Calculated properties

## Sn4SiCGe4 (P1), +0.5% biaxial strain in the (001) plane
r2SCAN results
ΔE vs. the undeformed cell: 0.398 meV per atom
average of the two in-plane principal stresses (tension taken as positive): 0.629 GPa

## Fe1 Mo1 Ti6 (I4/mmm), +1.5% uniaxial strain parallel to [001]
PET-OMat-S (machine-learned potential) results
ΔE vs. the undeformed cell: 1.464 meV per atom
uniaxial normal stress (compression negative): 1.960 GPa

## BaScAuTe3 (Cmcm), -2.4% biaxial strain in the (001) plane, other dimensions held
r2SCAN results
ΔE vs. the undeformed cell: 12.71 meV per atom
average of the two in-plane principal stresses (tension taken as positive): -2.949 GPa

## CrTe2 (chromium ditelluride) (Pnnm), biaxially strained by -1% in the (001) plane
MACE-MPA-0 (machine-learned potential) results
remark: not the ground state
ΔE vs. the undeformed cell: 1.779 meV per atom
average of the two in-plane principal stresses (tension taken as positive): -1.116 GPa

## Fe5 Hf1 (F-43m), under biaxial strain of +2% in the (001) plane, other dimensions fixed
LDA results
ΔE vs. the undeformed cell: 13.30 meV per atom
average of the two in-plane principal stresses (tension taken as positive): 8.678 GPa

## MnN (I4/mmm), +2% biaxial strain in the (001) plane, other dimensions held
PET-OMat-S (machine-learned potential) results
ΔE vs. the undeformed cell: 5.002 meV per atom
average of the two in-plane principal stresses (tension taken as positive): 3.723 GPa

## Ge10Sn3SiC2 (Cm), +3.6% uniaxial strain along [010]
GFN1-xTB (tight binding) results
ΔE vs. the undeformed cell: 5.009 meV per atom
uniaxial normal stress (compression negative): 2.138 GPa

## hanawaltite (Hg7O3Cl2), biaxially strained by +1% in the (001) plane
r2SCAN results
ΔE vs. the undeformed cell: 1.015 meV per atom
average of the two in-plane principal stresses (tension taken as positive): 0.713 GPa

## Fe2CoNiGe8 (Immm), -0.8% biaxial strain in the (010) plane
SevenNet-0 (machine-learned potential) results
ΔE vs. the undeformed cell: 1.337 meV per atom
average of the two in-plane principal stresses (tension taken as positive): -1.584 GPa

## 27H-silicon carbide, uniaxial ε_[11-20] = +1%, ε_⊥ = 0
PBEsol results
ΔE vs. the undeformed cell: 1.567 meV per atom
uniaxial normal stress (compression negative): 4.816 GPa

## Al4 Ni2 Pt1 W1 (R3m), +1.5% uniaxial strain parallel to [11-20]
EAM (force field) results
ΔE vs. the undeformed cell: -10.86 meV per atom
uniaxial normal stress (compression negative): -3.723 GPa

## α-cristobalite silicon dioxide, +1.5% [001]/[110] shear strain
Tersoff (force field) results
ΔE vs. the undeformed cell: 0.483 meV per atom
shear stress σ_s: 0.674 GPa

## Sc1 Te2 (Immm), +0.5% uniaxial strain parallel to [010]
PBEsol results
remark: doubtful
ΔE vs. the undeformed cell: 0.226 meV per atom

## S1 Sb2 Se1 Te1 (C2/m), biaxially strained by -2% in the (100) plane
r2SCAN+D3(BJ) results
ΔE vs. the undeformed cell: 7.003 meV per atom
average of the two in-plane principal stresses (tension taken as positive): -2.023 GPa

## HfN (P-62m), +1.5% biaxial strain in the (0001) plane
SevenNet-l3i5 (machine-learned potential) results
ΔE vs. the undeformed cell: 8.622 meV per atom
average of the two in-plane principal stresses (tension taken as positive): 6.993 GPa

## LiLuS2 (R-3m), -4.5% biaxial strain in the (0001) plane
PET-OMat-S (machine-learned potential) results
ΔE vs. the undeformed cell: 38.64 meV per atom
average of the two in-plane principal stresses (tension taken as positive): -7.536 GPa

## TaMoS2Se2, sheet, +4% uniaxial strain along a shortest lattice vector
MACE-MPA-0 (machine-learned potential) results
ΔE vs. the undeformed cell: 11.17 meV per atom
uniaxial stress as force per unit width (positive for tension): 2.670 N/m

## Hf3NbCN3 (Amm2), -1.5% biaxial strain in the (001) plane
r2SCAN results
remark: doubtful
ΔE vs. the undeformed cell: 11.54 meV per atom

## Pt1 Ru7 (Fmm2), +1% uniaxial strain parallel to [010]
PET-MAD-S 1.6 (machine-learned potential) results
ΔE vs. the undeformed cell: 2.022 meV per atom
uniaxial normal stress (compression negative): 4.586 GPa

## SrGaTaO5 (C2/c), -1.5% uniaxial strain along [010]
PET-OMat-S (machine-learned potential) results
ΔE vs. the undeformed cell: 1.926 meV per atom
uniaxial normal stress (compression negative): -2.880 GPa

## Hf1 Lu2 O6 Sr1 (R-3), biaxially strained by -2% in the (0001) plane
PET-OMat-S (machine-learned potential) results
ΔE vs. the undeformed cell: 11.38 meV per atom
average of the two in-plane principal stresses (tension taken as positive): -6.152 GPa

## F2 H1 Li1 (R-3m), biaxially strained by +1.5% in the (11-20) plane
LDA results
ΔE vs. the undeformed cell: 1.429 meV per atom
average of the two in-plane principal stresses (tension taken as positive): 2.512 GPa

## ordered Si0.5Ge0.25Sn0.25 (P2/m), under biaxial strain of +1.5% in the (010) plane, other dimensions fixed
PBEsol results
ΔE vs. the undeformed cell: 5.118 meV per atom
average of the two in-plane principal stresses (tension taken as positive): 2.303 GPa

## O4 Ta1 Ti1 (I-4m2), biaxially strained by +1.6% in the (001) plane
MACE-MPA-0 (machine-learned potential) results
ΔE vs. the undeformed cell: 5.404 meV per atom
average of the two in-plane principal stresses (tension taken as positive): 4.293 GPa

## ordered Hg0.4Zn0.6Te (I-4m2), biaxially strained by +3% in the (001) plane
SevenNet-l3i5 (machine-learned potential) results
ΔE vs. the undeformed cell: 7.172 meV per atom
average of the two in-plane principal stresses (tension taken as positive): 1.172 GPa

## HfFeAl5 (P4/mmm), -1.2% biaxial strain in the (110) plane
rMS-RPBEl results
ΔE vs. the undeformed cell: 3.535 meV per atom
average of the two in-plane principal stresses (tension taken as positive): -2.900 GPa

## Sr2CuGaO3S (P4/nmm), +1.8% shear strain between [001] and [110]
SevenNet-l3i5 (machine-learned potential) results
ΔE vs. the undeformed cell: 0.724 meV per atom
shear stress σ_s: 0.854 GPa

## Cd1 Cu2 O4 (I4_1/a), biaxially strained by -1.5% in the (001) plane
r2SCAN results
ΔE vs. the undeformed cell: 3.844 meV per atom
average of the two in-plane principal stresses (tension taken as positive): -3.601 GPa

## As1 In3 S3 (Cm), biaxially strained by -0.75% in the (010) plane
PBEsol results
ΔE vs. the undeformed cell: 0.889 meV per atom
average of the two in-plane principal stresses (tension taken as positive): -0.452 GPa

## defect chalcopyrite cadmium aluminum selenide (I-4), biaxially strained by +1.6% in the (001) plane
SevenNet-0+D3(BJ) (machine-learned potential) results
ΔE vs. the undeformed cell: 1.628 meV per atom
average of the two in-plane principal stresses (tension taken as positive): 0.630 GPa

## Co2 Mo1 Ni1 Si5 (Cm), +0.5% uniaxial strain parallel to [001]
MACE-MPA-0 (machine-learned potential) results
ΔE vs. the undeformed cell: 0.158 meV per atom
uniaxial normal stress (compression negative): 0.744 GPa

## C15 NbCo2 (Fd-3m), -3.6% uniaxial strain along [111]
PET-MAD-S 1.6 (machine-learned potential) results
ΔE vs. the undeformed cell: 17.13 meV per atom
uniaxial normal stress (compression negative): -12.84 GPa